Simulation summary

A surface Si atom (bonded to H and 2 Si, and to Cl of the adsorbate; level with the adsorbate-free surface's top heavy atom; one of 2 alike) beside reacted Cl2 (split into 2 × Cl (on Si)) on H-terminated Si(100)-(2×1) (one H per dimer atom) (θ = 0.85 nm⁻²) was studied in r2SCAN on r2SCAN+rVV10 geometries (remark: other products may be lower), where its ground-state partial charge on Si from Bader analysis equals 1.25 e, its Bader atomic charge q(Si) in the core-hole final state, hole charge counted equals 0.17 e and its max–min spread in initial-state Si 2p3/2 chemical shifts among like atoms equals 0.14 eV. F on O's site in α-quartz SiO2 (space group P3221) (charge -1, atom: Si with 3 O at 1.67 to 1.74 Å, 1 F at 1.72 Å and 1 Si at 2.41 Å, 1.2 Å from the defect) was studied in r2SCAN, where its ground-state q_Bader(Si) equals 2.87 e and its Δq_Bader(Si) relative to the pristine bulk equals -0.36 e. Within r2SCAN on r2SCAN+rVV10 geometries, a surface Si atom (bonded to 2 Si and 4 Ti, and to B of the adsorbate; 0.1 Å above the adsorbate-free surface's top heavy atom) beside reacted B2H6 (rearranged) on clean C54 TiSi₂(001) surface (θ = 0.64 nm⁻²) (remark: the thin slab distorts; the surface is metastable, as it has a lower form; other products may be lower) is found to have a ground-state partial charge on Si from Bader analysis of -0.02 e and a Bader atomic charge q(Si) in the core-hole final state, hole charge counted of -0.99 e. A Si atom (bonded to 3 O at 1.62 to 1.69 Å and 1 N at 1.74 Å; 2.3 Å into the amorphous SiO2 from the electrode's outer plane) in a stack of amorphous SiO2 between TiN(001) electrodes with 1.7 more O per nm² was studied in r2SCAN (remark: one small model of the interface), where its Bader partial charge q of silicon (ground state) equals 3.28 e and its number of electrons gained by the core-ionized atom in bands within ~1 eV of E_F equals 0.05. Within r2SCAN, a germanium–vacancy defect pair (Ge_Si–V_N) in β-N₄Si₃ (charge -3, on the N site with 3 Si at 1.73 to 1.74 Å, atom: Si with 3 N at 1.76 to 1.81 Å and 1 Ge at 2.36 Å, 1.7 Å from the defect) is found to have a ground-state q_Bader(Si) of 2.02 e and a Δq_Bader(Si) relative to the pristine bulk of -1.09 e. Ir-site Si at the energy barrier top for 1/6[11-2] shear on (111) in Ir (space group Fm-3m, cubic) was studied in r2SCAN, where its Q_Bader(Si), site nearest the fault plane equals 1.00 e, its d_min(Si–X) at the site nearest the fault plane, X = any neighboring atom equals 2.615 Å, its Bader charge on Si in the bulk-like region far from the fault equals 1.00 e, its d_NN(Si) far from the fault equals 2.691 Å and its defect relaxation volume away from the fault, in the bulk-like region equals -1.8 Å³. Within r2SCAN on r2SCAN+rVV10 geometries, a Si atom (in C4H13NSi2; bonded to N and 3 C) of reacted SiMe3(NHSiMe3) (split into C4H13NSi2 (on Rh) and 2 × CH3 (on Rh)) on Rh(111) (clean surface) (θ = 1.01 nm⁻²) (remark: other products may be lower; the hole is probably overscreened in this small cell) is found to have a Bader atomic charge q(Si) in the core-hole final state, hole charge counted of 2.11 e and a screening electrons gained by the adsorbate with the core hole (Bader count, which overstates charge transfer) of 0.61. A fluorine–vacancy defect pair (F_O–V_O) in sinoite (N₂OSi₂) (in the q = -1 charge state) was studied in r2SCAN, where its Q_Si (Bader, single atom at r = 1.4 Å from the defect centre) equals 2.55 e, its Q_Si (Bader, single atom at r = 1.6 Å from the defect centre) equals 2.15 e, its Q_N (Bader, single atom at r = 2.2 Å from the defect centre) equals -2.26 e, its Q_N (Bader, single atom at r = 2.5 Å from the defect centre) equals -2.30 e, its Q_Si (Bader, single atom at r = 2.6 Å from the defect centre) equals 2.33 e and its Q_N (Bader, single atom at r = 2.6 Å from the defect centre) equals -2.28 e. Within r2SCAN on r2SCAN+rVV10 geometries, a Si atom (bonded to H and 3 N) of intact adsorbed SiH(NMe2)3 on clean NiAl(110) slab (θ = 1.08 nm⁻²) (remark: at best metastable, as a reacted form is lower; the hole is probably overscreened in this small cell) is found to have a Bader atomic charge q(Si) in the core-hole final state, hole charge counted of 2.52 e and a screening electrons gained by the adsorbate with the core hole (Bader count, which overstates charge transfer) of 0.47. Within r2SCAN, As on Si's site next to interstitial O in 4H-SiC (space group P63mc) (4H polytype, charge -1, on the Si site with 4 C at 1.88 to 1.89 Å) is found to have an average Bader charge of 2 Si atoms 4.4 Å from the defect center of 2.75 e and a Q_C (Bader, single atom at r = 4.9 Å from the defect centre) of -2.71 e. A Si atom (in SiH3; bonded to 3 H, and to O of the surface) of the adsorbed product of the step O-H* + Si2H6 → O-SiH3* + SiH4 on hydroxyl-covered (0001) face of alpha-Al₂O₃ bearing 15.3 bridged OH groups per square nanometre (θ = 0.73 nm⁻²) was studied in r2SCAN on r2SCAN+rVV10 geometries (remark: the product may have lower forms), where its ground-state partial charge on Si from Bader analysis equals 2.81 e, its Bader atomic charge q(Si) in the core-hole final state, hole charge counted equals 2.25 e and its screening electrons gained by the adsorbate with the core hole (Bader count, which overstates charge transfer) equals 0.31. Si on Al's site at the antiphase boundary on (112) in RuAl (space group Pm-3m) (with a shift of 1/2[11-1], after sliding sideways from the ideal structure) was studied in r2SCAN, where its Q_Bader(Si), site nearest the fault plane equals 0.24 e, its d_min(Si–X) at the site nearest the fault plane, X = any neighboring atom equals 2.385 Å, its Bader charge on Si in the bulk-like region far from the fault equals 0.58 e, its d_NN(Si) far from the fault equals 2.525 Å and its defect relaxation volume away from the fault, in the bulk-like region equals -2.3 Å³.